MoSnS2Se2 in Pm was studied in HSE06, where its calculated electronic band gap equals 0.0 eV.
gamma-InSe in R3m (+1.5% shear strain between [1-100] and [0001]) was studied in HSE06+D3, where its mean nearest-neighbour distance equals 2.639 angstrom, its minimum first-shell distance around In equals 2.638 angstrom and its maximum distance from In to its first-shell neighbors equals 2.788 angstrom.
Ni2In3 in P-3m1 (+1.6% axial strain along [11-20] at fixed cross-section) was studied in r2SCAN, where its N(E) within ~0.2 eV of E_F equals 0.321 states/eV per atom, its energy relative to the unstrained structure equals 2.450 meV/atom and its uniaxial stress (tension positive) equals 2.617 GPa.
Ba3GaO in Pm-3m was studied in PBEsol, where its N(E) within ~0.2 eV of E_F equals 0.940 states/eV per atom, its G_VRH equals 17.75 GPa, its polycrystalline Young's modulus (Hill) equals 45.90 GPa, its stiffness matrix element C11 equals 62.33 GPa, its stiffness matrix element C12 equals 24.37 GPa and its stiffness matrix element C44 equals 16.97 GPa.
Within MACE-MPA-0 (machine-learned potential), ordered In0.6Ga0.4As0.8Sb0.2 in R3m (biaxial ε_∥ = +1%, (0001) plane) is found to have a cell volume per atom of 29 Å³/atom.
Zn6ZrO8 in Fm-3m was studied in RPA@r2SCAN, where its formation energy equals -1.9 eV atom⁻¹.
Within r2SCAN, FrKBrCl in P2/m is found to have a cell volume per atom of 41 Å³/atom.
Pd7Zn in Fm-3m was studied in PBEsol, where its formation energy equals -0.2 eV atom⁻¹.
Sn3Pb3S2Se4 in C2 (biaxial ε_∥ = -0.5%, (010) plane) was studied in r2SCAN, where its unit-cell edge length a equals 7.351 angstrom, its length of lattice vector b equals 13.04 angstrom, its lattice parameter c equals 7.348 angstrom, its crystallographic density D_x equals 6.793 g cm⁻³, its mean nearest-neighbour distance equals 2.861 angstrom and its minimum first-shell distance around S equals 2.734 angstrom.
Within r2SCAN+SOC, MoCuZn in P4mm (cell parameters taken from MoIrZn) is found to have a N(E) within ~0.2 eV of E_F of 0.429 states/eV per atom.
Within r2SCAN, NiBiIn4 in P4/mmm is found to have a N(E) within ~0.2 eV of E_F of 0.395 states/eV per atom.
ordered Mg0.25Hg0.5Zn0.25Se in R3m ([0001] axis strained uniaxially by +2.4%) was studied in PBEsol, where its cell volume per atom equals 27 Å³/atom.
Within HSEsol, Y2RuFeZn in Imm2 is found to have a N(E) within ~0.2 eV of E_F of 0.445 states/eV per atom, a DOS spin polarization near E_F of -0.98 % and a largest atomic spin magnetic moment of 2.905 μB.
Within LDA, SnPtS2TeSe in C2/m is found to have a calculated min. direct gap of 0.653 eV.
Within PET-OMat-S (machine-learned potential), BaAuAgSnGe in C2 (remark: doubtful: the cell and its end members may not have kept one structure) is found to have a ΔH_mix relative to BaAuAgGe2 (I-4m2) and BaAuAgSn2 (I-4m2) of 4.138 meV/atom.
cubic double perovskite Sr2AlNbO6 (biaxial ε_∥ = -1%, (110) plane) was studied in PBEsol (remark: without LO-TO splitting), where its highest optical phonon frequency at Γ equals 856 1/cm.
Within PBEsol, TaV2Ru in F-43m is found to have a cell volume per atom of 14 Å³/atom.
Within PBEsol, Ca3SnSe4 in Pm-3m is found to have a G_VRH of 31.01 GPa, a polycrystalline Young's modulus (Hill) of 77.59 GPa, a highest phonon frequency at q = 0 for the cell used in the calculation of 188.1 1/cm, a polycrystalline Poisson's ratio ν (Hill average) of 0.251, a longitudinal sound velocity v_l (polycrystalline) of 4.568 km/s and a transverse elastic wave velocity in the polycrystal of 2.633 km/s.
Within PBEsol, GaAsSSe3 in P1 (on the lattice of GaPSSe3) is found to have a lowest ω_opt(Γ) (< 0 if imaginary) of 43.62 1/cm.
In2Ga2AsP2Sb in P2 (-1% biaxial strain in the (100) plane) was studied in PBEsol, where its energy relative to the unstrained structure equals 1.449 meV/atom and its average in-plane normal stress (+ tensile, − compressive) equals -0.914 GPa.
Within r2SCAN+D4, AgBiO2 in C2/m is found to have a formation energy of -0.8 eV atom⁻¹.
Within PET-OMAD-S (machine-learned potential), Pb3HgSTe3 in Amm2 is found to have a formation energy of -0.3 eV atom⁻¹.
NaTlS in P3m1 was studied in WC, where its electron band mass equals 0.22 m_e.
Within PET-OMat-S (machine-learned potential), LaRuC2 in Amm2 is found to have a cell volume per atom of 15 Å³/atom.